First-principles data

## amorphous TiSi2O6, one H2O molecule, at one cell's lowest site, centred 2.09 Å from the nearest atom of the undisturbed glass, closest contact H to O 1.61 Å
PBE0-D3(BJ) on r²SCAN+rVV10 geometries results
remark: not checked against measurements; a learned potential made the glass; bonds of the glass change
solution energy (from the free gas, negative if bound): -1.48 eV

## α-cristobalite SiO2(101) with single silanols (one OH per surface Si) at 4.9 per nm², reaction O-Fe(C5H5)* + H2O + H2O → O-Fe(OH)* + CpH + H2O (co-reactant's ligand exchange; following O-H* + FeCp2 → O-Fe(C5H5)* + CpH; the grafted Fe is bonded to one O and one OH of the surface), surface supercell of 1.63 nm²
r²SCAN+rVV10 results
remark: not checked against measurements
co-adsorption energy of both molecules before reaction (negative if bound): -1.56 eV
reaction energy (from the separated reactants to the separated products): 0.28 eV
reaction energy (from the separated reactants to the adsorbed products, before desorption): -1.73 eV
desorption energy of both gaseous products: 2.01 eV

## amorphous indium zinc oxide with an atomic In:Zn ratio of 5:1, O atom (bonded to 1 In and 3 Zn at 1.90 to 2.28 Å), pristine, quenched model 3
HSE06 on r²SCAN geometries results
remark: such values missed their lab check; a learned potential made the glass
quadrupole coupling C_Q of ¹⁷O: 2.13 MHz

## cubic indium phosphide in F-43m, cubic, Sn–O defect pair (Sn(In)–O(P)), charge 0, C3v symmetry, atom: the defect's O, with 3 In as neighbours
DFT-r2SCAN results
single-atom (Einstein) wavenumber (stiffest axis, with all other atoms held): 405 cm-1
single-atom (Einstein) wavenumber (middle axis, with all other atoms held): 405 cm-1
single-atom (Einstein) wavenumber (softest axis, with all other atoms held): 190 cm-1

## RuAl (ruthenium aluminide) in Pm-3m, cubic, randomly placed interstitial B atoms, c = 11.8/100 per lattice site
r²SCAN on PBEsol geometries results
density of states at the Fermi level: 0.21 states/(eV atom)

## polar orthorhombic (Pca21) HfO2 with Gd on 6.25% of the cation sites and compensating vacancies on 1.56% of the O sites, (001) thin film, in-plane biaxial strain 0%, one Hf30Gd2O63 quasirandom supercell, homogeneous ferroelectric switching with the path passing through the tetragonal polymorph
HSE06 on r²SCAN+rVV10 geometries results
remark: not checked against measurements
switching barrier: 69.1 meV per formula unit

## VSi2 in P6222, randomly placed interstitial O atoms, 12.2 per 100 lattice sites, begun with parallel moments
DFT-PBEsol results
remark: the interstitials may not be on their most stable site
root-mean-square displacement of the atoms from their lattice sites: 0.21 Å
largest principal strain against the perfect crystal at equal volume (in any cell, uncertain by up to 2 points): 1.2 %
mean number of Si neighbors of an interstitial: 2
mean number of V neighbors of an interstitial: 2

## amorphous indium gallium oxide with an atomic In:Ga ratio of 3:1, O atom (bonded to 2 In and 1 Ga; 3.99 Å from the defect) at interstitial H (charge +1; as a hydroxyl; nearest metals In at 2.4 Å, In at 2.4 Å, In at 2.8 Å, In at 2.9 Å and In at 2.9 Å)
DFT-r2SCAN results
remark: not checked against measurements; a learned potential made the glass; without the cell's charged background, about 0.2 eV higher per unit of positive charge; with the core hole its sign may differ
initial-state O 1s binding-energy shift (relative to its element's mean in the defect-free film): -0.30 eV
initial-state O 1s binding-energy shift (relative to the same atom without the defect): 0.34 eV

## a-HfO2 (6.7 OH/nm²), I atom (bonded to Ti, and to Hf of the surface) of intact adsorbed TiI4, coverage = 0.84/nm2
PBEsol ΔSCF on r²SCAN+rVV10 geometries results
remark: its lab check passed, but had no case like this; one small patch, and a learned potential made the glass
core-level I 3d5/2 binding energy (from the vacuum level of the adsorbate-free surface, calibrated to one measured line): 623.48 eV

## CH3OH* → CH3O* + H* step on an Ru(0001) slab with 1.9 chd per nm² already adsorbed, 1.59 nm² cell, chd: 1,3-cyclohexadiene
harmonic transition-state theory on r²SCAN+rVV10//rev-vdW-DF2 results
remark: the same calculation in rev-vdW-DF2 missed its lab check on clean surfaces' barriers
log10 of the forward rate constant in s⁻¹ (200 °C): 8.3
log10 of the forward rate constant in s⁻¹ (300 °C): 9.1
log10 of the forward rate constant in s⁻¹ (400 °C): 9.7
log10 of the backward rate constant in s⁻¹ (300 °C, per site at unit coverages): 1.9

## rhombohedral perovskite lanthanum aluminate, Si–Ca defect pair (Si(Al)–Ca(La)), charge state 0
DFT-r2SCAN results
remark: such values missed their lab check
initial-state O 1s binding-energy shift from the perfect crystal (one atom 1.5 Å from the defect's centre): 0.23 eV
initial-state O 1s binding-energy shift from the perfect crystal (one atom 1.6 Å from the defect's centre): 0.29 eV
initial-state O 1s binding-energy shift from the perfect crystal (one atom 1.8 Å from the defect's centre): 0.31 eV
initial-state O 1s binding-energy shift from the perfect crystal (one atom 3.0 Å from the defect's centre, the lower in value of 2 sorts there): -0.18 eV
initial-state O 1s binding-energy shift from the perfect crystal (one atom 3.0 Å from the defect's centre, the higher in value of 2 sorts there): 0.36 eV
initial-state O 1s binding-energy shift from the perfect crystal (mean over 2 atoms 3.1 Å from the defect's centre, the lower in value of 2 sorts there): -0.10 eV

## gaseous Pt(NH2), name: amidoplatinum
ωB97M-V//ωB97X-D3(BJ) results
remark: not checked against measurements
adiabatic ionization energy: 8.27 eV

## pristine (0001) facet of β-phase Si3N4, C atom (in C6H14NSi; bonded to 2 H and C, and to Si of the surface; C-C 1.54 Å, C-surface Si 1.89 Å) of reacted SiH3(NiPr2) (split into C6H14NSi (on N and Si), H (on Si) and 2 × H (on N)), coverage = 0.67/nm2
r²SCAN ΔSCF on r²SCAN+rVV10 geometries results
remark: its lab check passed, but had no case like this; the surface is metastable, as it has a lower form; other products may be lower
core-level C 1s binding energy (from the vacuum level of the adsorbate-free surface, calibrated to one measured line): 289.29 eV

## (110) face of alpha-PdCl2, reaction Pd* + PEt3(g) → Pd(PEt3)* at a top Pd atom (originally bonded to 4 Cl), cell area 1.55 nm²
HSE06-D3(BJ)//r²SCAN+rVV10 results
remark: not checked against measurements
reaction energy of the ligand's uptake: -1.66 eV

## a single Mn adatom at a B step (with a triangular microfacet) of Rh(111)
r²SCAN+rVV10 results
remark: the slab's magnetism may be an artefact
energy at the step's foot relative to the terrace: -0.721 eV

## GaN in P63mc, Ti on Ga's site at the threading edge (a-type) dislocation, Burgers vector 1/3⟨11-20⟩, line along [0001], glide plane (1-100), core structure: 8 ring, one defect per 10.4 Å of line
DFT-r2SCAN results
remark: this method missed its lab check in Si; the clean core has a lower form, which was corrected for; the core shifts or is rebuilt, so it depends on the defects' spacing
binding energy to the dislocation (positive if they attract, charge +1): 0.99 eV

## ordered Hf0.5Zr0.5O2 in Pc, monoclinic, Ag atom occupying a Hf lattice site, polar orthorhombic phase, Hf and Zr in alternate (001) planes, charge +1, spin 1, about C1 symmetry, nucleus: O with 2 Hf at 2.09 to 2.13 Å, 1 O at 2.19 Å and 1 Zr at 2.20 Å, 6.3 Å from the atom with the most spin
DFT-HSE06 results
remark: a lower, rearranged state exists
net p spin on the atom (in its PAW sphere): 0.306 electrons

## Ga2O3 (amorphous), Ga atom (bonded to 5 O; 3.68 Å from the defect) at an O vacancy with one H 2.1 Å away (charge -1; as H on metal; the missing O was bonded to 3 Ga; the metals nearest to the vacant site are Ga at 1.4 Å, Ga at 1.6 Å, Ga at 2.2 Å, Ga at 3.2 Å and Ga at 3.6 Å)
DFT-r2SCAN results
remark: not checked against measurements; a learned potential made the glass; metals trap two of the electrons; without the cell's charged background, about 0.2 eV higher per unit of positive charge; with the core hole its sign may differ
initial-state Ga 1s binding-energy shift (relative to its element's mean in the defect-free film): -0.46 eV
initial-state Ga 1s binding-energy shift (relative to the same atom without the defect): -0.12 eV

## AlN(10-10) with every surface Al capped by one NH2 and every surface N by one H, reaction N-H* + Ti(NMe2)4 → N-Ti(NMe2)3* + HNMe2 (first ligand exchange), simulation cell of area 0.93 nm²
r²SCAN+rVV10 results
zero-point correction to the adsorption energy before reaction: 0.01 eV

## Si(110) surface whose outermost atoms are each bonded to one terminal H, ordered monolayer of the alkyne C20H38 (Si-H* + R-C≡CH → Si-CH=CHR*, R = octadecyl), 3.19 molecules/nm², 2 per cell
optB88-vdW on rev-vdW-DF2 geometries results
remark: not checked against measurements
reaction energy per molecule (from the uncoated surface and the gas, negative if favourable): -4.11 eV

## O vacancy with added F near the interface of orthorhombic Hf0.5Zr0.5O2(100) on amorphous SiO2, located 0.3 Å inside the orthorhombic Hf0.5Zr0.5O2 layer from interface 2
DFT-HSE06 results
remark: one site in one model; the defect moves or rebonds away from this site
net spin moment (charge state +1): 0.00 μB
length of the F atom's shortest bond, to Hf (charge state +1): 2.066 Å
intrinsic atomic orbital (IAO) charge of the F atom (charge state +1): -0.47 e

## the reaction CH3CH2I* → CH3CHI* + H* on Ir(111) precovered with 2.9 PF3 per nm², 1.03 nm² cell
r²SCAN+rVV10//rev-vdW-DF2 results
remark: the same calculation in rev-vdW-DF2 missed its lab check on clean surfaces' barriers; an adsorbed state may be short-lived; further bonds break past the saddle
reverse activation barrier from the separately adsorbed products: 0.86 eV

## polar orthorhombic (Pca21) ZrO2 with Ga on 6.25% of the cation sites and compensating vacancies on 1.56% of the O sites, (001) film biaxially strained by -2%, one Zr30Ga2O63 SQS, P reversal in 32 f.u., lowest path found, path unconstrained
HSE06 on r²SCAN+rVV10 geometries results
remark: not checked against measurements; its saddle is one of uniform reversal
switching barrier: 27.5 meV per formula unit

## wurtzite ZnO in P63mc, Os on Zn's site, charge +3, spin 1/2, about Cs symmetry, nucleus: O with 1 Os at 1.85 Å and 3 Zn at 2.12 to 2.19 Å, 1.85 Å from the atom with the most spin, mean of 2 alike
DFT-HSE06 results
principal ¹⁷O hyperfine value (smallest in size): 3.67 MHz
principal ¹⁷O hyperfine value (middle in size): 4.45 MHz
principal ¹⁷O hyperfine value (largest in size): -14.0 MHz
core-polarization part of the isotropic ¹⁷O hyperfine coupling: 1.60 MHz